Simulation summary

Compound & Space group & Case & Functional & Electronic density of states near the Fermi level (within about 0.2 eV) [states/eV per atom] \\
\hline
(110) SrCaInN surface & Cmcm & d_slab = 10.6 Å & BLYP & 0.341 \\